{"formula": "orthorhombic PtCu", "sg": "Pmc21, no. 26", "case": "Au_Pt center (next to 9 Cu and 3 Pt), 1 in 12", "xc": "PET-OMAD-S (machine-learned potential)", "substitutional energy [eV]": 0.16}
{"formula": "orthorhombic Zr2CoNiSb2", "sg": "Fdd2, no. 43", "case": "Fe_Co center, 1 in 4", "xc": "HSE06", "remark": "doubtful: it includes the strain energy of another functional's geometry", "substitutional energy [eV]": 0.74}
{"formula": "orthorhombic ordered Mg0.25Cd0.75Te", "sg": "Pmm2, no. 25", "case": "Mn_Cd center (site 1 of 2), 1 in 12", "xc": "SOGGA11", "remark": "doubtful: it includes the strain energy of another functional's geometry", "substitutional energy [eV]": 0.37}
{"formula": "rhombohedral Hf2ZrN2", "sg": "R3m, no. 160", "case": "C_N center (next to 3 Hf and 3 Zr), 1 in 14", "xc": "PBEsol", "substitutional energy [eV]": 1.89}
{"formula": "cubic Nb3Ni", "sg": "Pm-3n, no. 223", "case": "Co_Ni center, 1 in 8", "xc": "r2SCAN", "substitutional energy [eV]": 0.25}
{"formula": "trigonal Ga6P2AsSb3", "sg": "P3m1, no. 156", "case": "Ge_Sb center (site 2 of 3), 1 in 9", "xc": "LDA", "remark": "doubtful: it includes the strain energy of another functional's geometry", "substitutional energy [eV]": 0.21}
{"formula": "monoclinic ordered Zr0.5Ti0.5Se2", "sg": "P2/m, no. 10", "case": "C_Se center (next to 1 Ti and 2 Zr), 1 in 16", "xc": "rVV10", "substitutional energy [eV]": 3.52}
{"formula": "monoclinic Rb2LiAsO4", "sg": "P21, no. 4", "case": "Cs_Rb center (7-fold site), 1 in 8", "xc": "PET-OMat-S+D3(BJ) (machine-learned potential)", "substitutional energy [eV]": 0.07}
{"formula": "cubic WNiAl2", "sg": "Fm-3m, no. 225", "case": "Cu_Ni center, 1 in 8", "xc": "PBEsol", "substitutional energy [eV]": 0.57}
{"formula": "La8SbP3Te4", "sg": "R-3m", "case": "Se substituting for P, 1 in 6", "xc": "PBEsol", "substitutional energy [eV]": -0.78}
{"formula": "CsCl-type rhodium aluminide", "case": "Sb_Al center, 1 in 16", "xc": "PET-MAD-S 1.6 (machine-learned potential)", "substitutional energy [eV]": 2.96}
{"formula": "cubic LaAg4Zn", "sg": "F-43m, no. 216", "case": "Sr_La center, 1 in 4", "xc": "MACE-MPA-0 (machine-learned potential)", "substitutional energy [eV]": 0.20}
{"formula": "trigonal W3MoSe3Te5", "sg": "P3m1, no. 156", "case": "Bi_W center (next to 6 Se), 1 in 9", "xc": "r²SCAN+rVV10", "substitutional energy [eV]": 2.82}
{"formula": "C40 chromium disilicide", "sg": "P6222, no. 180", "case": "Ag_Si center, 1 in 18", "xc": "SevenNet-l3i5 (machine-learned potential)", "substitutional energy [eV]": 2.23}
{"formula": "C11b Cr2Al", "case": "Au_Cr center, 1 in 18", "xc": "HSE06", "substitutional energy [eV]": -0.26}
{"formula": "tetragonal Rb2HgGeSe4", "sg": "I-4, no. 82", "case": "Ra_Rb center (8-fold site), 1 in 8", "xc": "PBEsol", "substitutional energy [eV]": -0.94}
{"formula": "tetragonal In5Ga2Sb7", "sg": "I-4m2, no. 119", "case": "Bi_Sb center (site 3 of 4), 1 in 14", "xc": "LDA", "substitutional energy [eV]": 0.29}
{"formula": "hexagonal WAl5", "sg": "P6322, no. 182", "case": "Nb_Al center (site 3 of 3), 1 in 30", "xc": "r²SCAN+SOC", "remark": "doubtful: it includes the strain energy of another functional's geometry", "substitutional energy [eV]": 0.42}
{"formula": "triclinic KGeTe3", "sg": "P-1, no. 2", "case": "Sr_K center, 1 in 6", "xc": "PET-MAD-S 1.6 (machine-learned potential)", "substitutional energy [eV]": -1.29}
{"formula": "Sc2Cu2Zn3", "sg": "C2/m", "case": "Ga substituting for Zn (12-fold site), 1 in 12", "xc": "r²SCAN+rVV10", "remark": "doubtful: it includes the strain energy of another functional's geometry", "substitutional energy [eV]": -0.36}
{"formula": "trigonal Sn4S6SeTe", "sg": "P3m1, no. 156", "case": "Al_Sn center (site 4 of 4), 1 in 16", "xc": "LDA", "remark": "doubtful: it includes the strain energy of another functional's geometry", "substitutional energy [eV]": -1.01}
{"formula": "1T-titanium disulfide", "case": "Ru_Ti center, 1 in 9", "xc": "HSE06", "remark": "doubtful: it includes the strain energy of another functional's geometry", "substitutional energy [eV]": 3.94}
{"formula": "Ni3Ti-type TiPd3", "case": "Li_Pd center (site 2 of 2), 1 in 36", "xc": "SevenNet-0 (machine-learned potential)", "substitutional energy [eV]": 0.26}
{"formula": "Mg2ZrRh", "sg": "F-43m", "case": "Cd substituting for Mg (next to 4 Mg and 4 Zr), 1 in 16", "xc": "MS-PBEl", "remark": "doubtful: it includes the strain energy of another functional's geometry", "substitutional energy [eV]": -0.36}
{"formula": "trigonal Pt2Cu", "sg": "P3m1, no. 156", "case": "Pd_Pt center (site 1 of 4), 1 in 24", "xc": "r²SCAN+D3(BJ)-ATM", "substitutional energy [eV]": 0.03}
{"formula": "hexagonal SrAuAs", "sg": "P63/mmc, no. 194", "case": "S_As center, 1 in 8", "xc": "PBEsol", "substitutional energy [eV]": 0.14}
{"formula": "cubic spinel zinc gallate", "case": "Hf_Zn center, 1 in 8", "xc": "PBEsol", "remark": "doubtful", "substitutional energy [eV]": -0.70}
{"formula": "orthorhombic Cd2ZnO3", "sg": "Imm2, no. 44", "case": "Sb_Cd center, 1 in 10", "xc": "r2SCAN", "substitutional energy [eV]": 0.86}
{"formula": "orthorhombic copper germanate", "case": "Pt_Ge center, 1 in 8", "xc": "rVV10", "remark": "not the ground state; doubtful: the cells may be in different spin or electronic states, so their differences needn't come from the stated change", "substitutional energy [eV]": 5.24}
{"formula": "hexagonal YCu2Zn3", "sg": "P6/mmm, no. 191", "case": "Sc_Y center, 1 in 6", "xc": "r2SCAN", "substitutional energy [eV]": 0.44}
{"formula": "hexagonal BaPd6Sb4", "sg": "P-6m2, no. 187", "case": "As_Sb center (9-fold site), 1 in 12", "xc": "PBEsol", "substitutional energy [eV]": 0.37}
{"formula": "triclinic ordered In0.875Al0.125Sb", "sg": "P1, no. 1", "case": "Mg_In center (site 7 of 7), 1 in 14", "xc": "r²SCAN+SOC", "remark": "doubtful: it includes the strain energy of another functional's geometry", "substitutional energy [eV]": -0.13}